Simulation summary

When the 180° domain wall on (100) in polar orthorhombic (Pca21) Hf0.5Zr0.5O2 (with the tetragonal pattern reversed and the polar layers in register, cations ordered in planes that alternate along c, at +2% biaxial strain across the polar axis) is calculated with r²SCAN+rVV10 (remark: not checked against measurements), the E_DW is 334 mJ/m², the DW motion barrier, whole wall one step, O crossing the cation plane is 24.3 mJ/m², the field that removes the barrier for the whole wall to move at 0 K (with oxygen crossing the cation plane) is 2.3 MV/cm, the polarization step across the DW, with oxygen crossing the cation plane is 140.5 μC/cm2 and the expansion across the domain wall is -11 pm.

We ran r²SCAN+rVV10 on the 180° domain wall on (010) in polar orthorhombic (Pca21) ZrO2 (+2% biaxial strain ⊥ polar axis, tetragonal motif kept, polar layers shifted half a cell) (remark: not checked against measurements) and found that its E_DW is 217.4 mJ/m², its barrier for rigid one-step wall motion, O staying in its cation tetrahedron is 39.2 mJ/m², its threshold field E_th for barrierless rigid DW displacement at 0 K, O ions remaining in their cation tetrahedra is 2.1 MV/cm, its change in polarization across the wall, with oxygen staying in its cation tetrahedron is 91.0 μC/cm2 and its expansion across the domain wall is 8 pm.

We ran DFT-r2SCAN on the 180° domain wall on (010) in polar orthorhombic (Pca21) HfO2 (no reversal of the tetragonal pattern, polar layers displaced by half a cell, a strained 0% and b strained +3% in the plane normal to the polar axis) (remark: not checked against measurements) and found that its E_DW is 318.3 mJ/m², its barrier for rigid one-step wall motion, O staying in its cation tetrahedron is 24.5 mJ/m² and its change in polarization across the wall, with oxygen staying in its cation tetrahedron is 95.7 μC/cm2.